First-principles data

orthorhombic AgH₂OCl (Pmma), +2% biaxial strain in the (001) plane / PBEsol / optical transition energy (median): 8.118 eV / strain-induced change in total energy: 0.840 meV/atom / average in-plane stress (tensile positive): 0.613 GPa
AlBiO3 (C2/m), +1% biaxial strain in the (001) plane / r²SCAN / optical transition energy (median): 6.957 eV / strain-induced change in total energy: 1.095 meV/atom / average in-plane stress (tensile positive): 1.690 GPa
monoclinic KCN (potassium cyanide) (Cc) / mTASK / optical transition energy (median): 14.07 eV
orthorhombic SnO₂ (tin(IV) oxide) (Ama2) / PBEsol / optical transition energy (median): 7.150 eV
monoclinic Te₂O₂SeS (Pm), +1% biaxial strain in the (001) plane / HSE06+BSE / optical transition energy (median): 4.110 eV
tetragonal PbBiSe₂F (P4/nmm) / HSE06+BSE / optical transition energy (median): 2.047 eV
NaCaP (F-43m) / MS2 / optical transition energy (median): 4.606 eV
monoclinic Si₃GeC₆ (Cm), -2.4% uniaxial strain along [100] / PBEsol / optical transition energy (median): 6.812 eV / strain-induced change in total energy: 10.07 meV/atom / uniaxial stress (tension positive): -13.75 GPa
tetragonal MgLi₂SiSe₄ (I4̄2m) / HSE06+BSE / optical transition energy (median): 6.115 eV
monoclinic Pb₂HgO₂Cl₂ (C2/m), +2.4% biaxial strain in the (010) plane / SCAN / optical transition energy (median): 6.331 eV
rhombohedral Ba₃ZnSe₄ (R3̄c) / PBEsol / optical transition energy (median): 5.204 eV
CaO (P63mc) / r²SCAN / optical transition energy (median): 8.312 eV